Simulation summary

When the reaction MoO2Cl2 → MoO2Cl* + Cl* at a full inhibitor layer of HCOOH (bound by HCOOH → CHO2* + ½ H2; 5.6 per nm²) on clean TiN(100) (1.78 nm² cell) is calculated with optB88-vdW//r2SCAN+rVV10 (remark: not checked against measurements; from a constrained structure, not a true saddle; the inhibitors move aside, over an unknown barrier), the ETS − E(separated reactants) is 1.21 eV, the activation barrier from the adsorbed state is 1.84 eV and the inhibitor-induced shift in transition-state energy (inhibited minus uninhibited surface, each at its best site) is 4.70 eV.

When the reaction [C5H7O2]* + HfCp2Me2 → Me* + [C5H7O2]Hf(C5H5)2Me (HfCp2Me2 = bis(cyclopentadienyl)dimethylhafnium) at a full inhibitor layer of acetylacetone (enol) (bound by Hacac + NH2* → C5H7O2* + NH3; 3.4 per nm²) on amorphous Si₃N₄ film surface with NH₂ and NH site densities of 4.3 and 4.3 nm⁻², respectively (1.16 nm² cell) is calculated with HSE06-D3(BJ)//r2SCAN+rVV10 (remark: not checked against measurements; from a constrained structure, not a true saddle; its edge-sharing tetrahedra may be unusually reactive; one patch of a glass that a learned potential made; the slab has a lower form), the ETS − E(separated reactants) is 4.50 eV and the activation barrier from the adsorbed state is 5.27 eV.

When the reaction [C2H2N3]H* + HfCp(NMe2)3 → [C2H2N3]Hf(C5H5)(NMe2)2* + HNMe2 (HfCp(NMe2)3 = (cyclopentadienyl)tris(dimethylamido)hafnium) at a full inhibitor layer of 1,2,4-triazole (bound by triazole → C2H3N3*; 3.8 per nm²), less one molecule per cell, on bare Ru(0001) (1.57 nm² cell) is calculated with r2SCAN+rVV10 (remark: not checked against measurements; an unconfirmed saddle), the ETS − E(separated reactants) is -1.10 eV and the activation barrier from the adsorbed state is 0.24 eV.

We ran ωB97M-V//r2SCAN+rVV10 on the reaction OH* + pyrrole → NC4H4* + H2O on amorphous SiO₂ with 4.1 OH/nm² (1.45 nm² cell) (remark: r2SCAN+rVV10 missed its lab check on barriers; an approximate top, which may be no true saddle; one patch of a glass that a learned potential made; the slab has a lower form) and found that its ETS − E(separated reactants) is 0.90 eV.

We ran rev-vdW-DF2//r2SCAN+rVV10 on the reaction [C6H4N3]H* + HfCp(NMe2)3 → [C6H4N3]Hf(C5H5)(NMe2)2* + HNMe2 (HfCp(NMe2)3 = (cyclopentadienyl)tris(dimethylamido)hafnium) at a full inhibitor layer of benzotriazole (bound by benzotriazole → C6H5N3*; 2.0 per nm²) on bare W(110) surface (1.48 nm² cell) (remark: not checked against measurements; a spectator ligand has slipped on or left its metal; from a constrained structure, not a true saddle) and found that its ETS − E(separated reactants) is 0.19 eV and its activation barrier from the adsorbed state is 1.23 eV.

We ran PBE0-D3(BJ) on r2SCAN+rVV10 geometries on the reaction Si-CH3 + HBr → Si-Br + CH4 of one molecule with one Si-CH3 bond in OSG (SiCOH) with two methyl groups per three Si atoms (modeled as Si₂₇C₁₈O₄₅H₅₄) (at one 1.84 Å bond picked as typical, with the attacked Si bonded to 3 O and 1 C, and the leaving C to 3 H and 1 Si at angles of 110°, 112° and 112° to the bond) (remark: barely checked against measurements; the glass is a bond-switching model; probably about 0.2 eV too low, to judge by coupled cluster on molecules) and found that its transition-state energy relative to the gas-phase molecule and pristine glass is 1.46 eV and its ΔE‡ relative to the molecule's lowest minimum beside the bond is 1.86 eV.

We ran HSE06-D3(BJ)//r2SCAN+rVV10 on the reaction MoOF4 → MoOF3* + F* at a full inhibitor layer of aniline (bound by aniline + OH* → C6H6N* + H2O; 4.5 per nm²) on amorphous Al₂O₃ with 7.2 OH/nm² (1.11 nm² cell) (remark: not checked against measurements; from a constrained structure, not a true saddle; one patch of a glass that a learned potential made; the slab has a lower form; the top may be a constrained point on the way into the layer) and found that its ETS − E(separated reactants) is 0.79 eV and its inhibitor-induced shift in transition-state energy (inhibited minus uninhibited surface, each at its best site) is 1.40 eV.

We ran PBE0-D3(BJ) on r2SCAN+rVV10 geometries on the reaction Si-C + H2O → Si-OH + H-C of one molecule with one Si-C bond in SiBCN (amorphous, 8 at% H, model formula Si₂₈B₂₄N₅₄C₈H₁₀) (lowest found in a search over such bonds) (remark: barely checked against measurements; the glass is a bond-switching model; this glass's gap and easiest reactions may be those of defects; probably about 0.2 eV too low, to judge by coupled cluster on molecules; the molecule may have easier ways to react; a higher saddle may lie on the way) and found that its transition-state energy relative to the gas-phase molecule and pristine glass is -0.40 eV.

When the reaction Si-O + H2O → Si-OH + H-O of one molecule with one Si-O bond in non-crystalline MgSiO₃ (mean over 3 typical bonds) is calculated with r2SCAN on r2SCAN+rVV10 geometries (remark: barely checked against measurements; a learned potential made the glass; probably about 0.2 eV too low, to judge by coupled cluster on molecules; the search is unsure in glasses with a metal; at some sites the attacked bond doesn't fully break), the transition-state energy relative to the gas-phase molecule and pristine glass is 1.50 eV.

When the reaction WF6 → WF5* + F* on bare Mo(110) surface (1.12 nm² cell) is calculated with optB88-vdW//r2SCAN+rVV10 (remark: r2SCAN+rVV10 missed its lab check on barriers; a higher saddle may lie on the way; a lower path may exist), the ETS − E(separated reactants) is -1.77 eV.

We ran rev-vdW-DF2//r2SCAN+rVV10 on the reaction HfCp(NMe2)3 → C11H22HfN3* + H* (by C-H scission; HfCp(NMe2)3 = (cyclopentadienyl)tris(dimethylamido)hafnium) at a full inhibitor layer of butyl(dimethylamino)dimethylsilane (bound by SiMe2(nBu)(NMe2) → SiC8H20N* + ½ H2; 1.3 per nm²), less one molecule per cell, on bare Cu(111) (1.48 nm² cell) (remark: not checked against measurements) and found that its ETS − E(separated reactants) is -0.34 eV, its activation barrier from the adsorbed state is 0.72 eV, its inhibitor-induced shift in transition-state energy (inhibited minus uninhibited surface, each at its best site) is 0.00 eV and its reaction energy with the products still adsorbed, referenced to the separated reactants is -0.49 eV.

When the reaction Ru(tmm)(CO)3 → Ru(tmm)(CO)2* + CO (Ru(tmm)(CO)3 = tricarbonyl(trimethylenemethane)ruthenium) at a full inhibitor layer of trimethoxy(propyl)silane (bound by Si(nPr)(OMe)3 + H* → SiC5H13O2* + CH4O; 2.3 per nm²), less one molecule per cell, on hydroxylated monoclinic ZrO2(-111), with 4.5 bridging OH per nm² (1.33 nm² cell) is calculated with HSE06-D3(BJ)//r2SCAN+rVV10 (remark: not checked against measurements), the ETS − E(separated reactants) is 0.72 eV, the activation barrier from the adsorbed state is 1.89 eV, the inhibitor-induced shift in transition-state energy (inhibited minus uninhibited surface, each at its best site) is 0.01 eV, the reaction energy with the products still adsorbed, referenced to the separated reactants is 0.64 eV and the reaction energy between isolated reactants and isolated products is 0.65 eV.

We ran r2SCAN on r2SCAN+rVV10 geometries on the reaction Si-O + HF → Si-F + H-O of one molecule with one Si-O bond in Si₃₀B₈O₇₂ glass (a borosilicate with cation ratio B:Si = 4:15) (at one 1.63 Å bond picked as typical, with the attacked Si bonded to 4 O, and the leaving O to 2 Si at an angle of 124° to the bond) (remark: barely checked against measurements; the glass is a bond-switching model; probably about 0.2 eV too low, to judge by coupled cluster on molecules; the highest of 2 saddles) and found that its transition-state energy relative to the gas-phase molecule and pristine glass is 1.05 eV and its ΔE‡ relative to the molecule's lowest minimum beside the bond is 1.38 eV.

We ran r2SCAN+rVV10 on the reaction Si-O + NH3 → Si-NH2 + H-O of one molecule with one Si-O bond in Si₃₂C₁₆O₄₈H₃₂ supercell representing OSG (SiCOH) with one CH₂ bridge per three oxygen bridges (at one 1.64 Å bond picked as typical, with the attacked Si bonded to 2 O and 2 C, and the leaving O to 2 Si at an angle of 131° to the bond) (remark: barely checked against measurements; the glass is a bond-switching model; probably about 0.2 eV too low, to judge by coupled cluster on molecules) and found that its transition-state energy relative to the gas-phase molecule and pristine glass is 2.02 eV and its ΔE‡ relative to the molecule's lowest minimum beside the bond is 2.29 eV.

We ran r2SCAN+rVV10 on the reaction Si-O + H2O → Si-OH + H-O of one molecule with one Si-O bond in non-crystalline Na₂Si₂O₅ (lowest found in a search over such bonds) (remark: barely checked against measurements; a learned potential made the glass; probably about 0.2 eV too low, to judge by coupled cluster on molecules; the search is unsure in glasses with a metal; the attacked bond doesn't fully break) and found that its transition-state energy relative to the gas-phase molecule and pristine glass is -0.06 eV.

When the reaction O-[C5H13O2Si]* + Ru(EtCp)2 → O-Ru(EtCp)* + [C5H13O2Si]EtCp* (Ru(EtCp)2 = bis(ethylcyclopentadienyl)ruthenium) at a full inhibitor layer of trimethoxy(propyl)silane (bound by Si(nPr)(OMe)3 + H* → SiC5H13O2* + CH4O; 2.5 per nm²), less one molecule per cell, on amorphous HfO₂ with 6.7 OH/nm² (1.19 nm² cell) is calculated with r2SCAN+rVV10 (remark: not checked against measurements; from a constrained structure, not a true saddle; one patch of a glass that a learned potential made), the ETS − E(separated reactants) is 4.75 eV and the activation barrier from the adsorbed state is 5.77 eV.

We ran r2SCAN+rVV10 on the reaction O-[C3H9Si]* + HfCl4 → O-HfCl3* + [C3H9Si]Cl at a full inhibitor layer of (dimethylamino)trimethylsilane (bound by SiMe3(NMe2) + H* → SiC3H9* + C2H7N; 2.7 per nm²), less one molecule per cell, on W native oxide, modeled as a-WO₃ with 4.1 OH/nm² (1.46 nm² cell) (remark: not checked against measurements; one patch of a glass that a learned potential made) and found that its ETS − E(separated reactants) is 0.90 eV, its activation barrier from the adsorbed state is 2.06 eV, its reaction energy with the products still adsorbed, referenced to the separated reactants is -0.86 eV and its reaction energy between isolated reactants and isolated products is -0.31 eV.

When the reaction Ru(tmm)(CO)3 → Ru(tmm)(CO)2* + CO (Ru(tmm)(CO)3 = tricarbonyl(trimethylenemethane)ruthenium) at a full inhibitor layer of acetic acid (bound by AcOH + OH* → C2H3O2* + H2O; 3.9 per nm²), less one molecule per cell, on amorphous Ta₂O₅ with 4.7 OH/nm² (1.27 nm² cell) is calculated with r2SCAN+rVV10 (remark: not checked against measurements; from a constrained structure, not a true saddle; one patch of a glass that a learned potential made; the slab has a lower form), the ETS − E(separated reactants) is 0.90 eV, the activation barrier from the adsorbed state is 2.06 eV and the inhibitor-induced shift in transition-state energy (inhibited minus uninhibited surface, each at its best site) is 0.22 eV.

We ran PBE0-D3(BJ) on r2SCAN+rVV10 geometries on the reaction Si-O + H2 → Si-H + H-O of one molecule with one Si-O bond in H-free amorphous silicon oxycarbide with 9 at.% C (Si₄₂C₁₀O₆₄ model) (at one 1.67 Å bond picked for a low transition state, with the attacked Si bonded to 4 O, and the leaving O to 2 Si at an angle of 158° to the bond) (remark: barely checked against measurements; the glass is a bond-switching model; probably about 0.2 eV too low, to judge by coupled cluster on molecules) and found that its transition-state energy relative to the gas-phase molecule and pristine glass is 1.43 eV and its ΔE‡ relative to the molecule's lowest minimum beside the bond is 1.56 eV.

We ran r2SCAN+rVV10 on the reaction Si-N + NH3 → Si-NH2 + H-N of one molecule with one Si-N bond in amorphous SiN:H containing 20 at.% hydrogen (modeled as Si₄₄N₆₂H₂₆) (mean over 3 typical bonds) (remark: barely checked against measurements; the glass is a bond-switching model; probably about 0.2 eV too low, to judge by coupled cluster on molecules; at some sites the attacked bond doesn't fully break) and found that its transition-state energy relative to the gas-phase molecule and pristine glass is 3.35 eV and its ΔE‡ relative to the molecule's lowest minimum beside the bond is 3.18 eV.

We ran rev-vdW-DF2//r2SCAN+rVV10 on the reaction PH3(g) → PH2* + H* (dissociative adsorption; PH2 goes to the Si rest atom and H to the Si adatom) at an adatom and the nearest rest atom (bare Si and bare Si) on clean Si(111)-(2×2) with adatoms (1.54 nm² cell) (remark: r2SCAN+rVV10 missed its lab check on barriers; the path was followed in a higher electronic state) and found that its saddle-point energy relative to the separated reactants is -0.31 eV and its activation energy of the reverse reaction is 1.50 eV.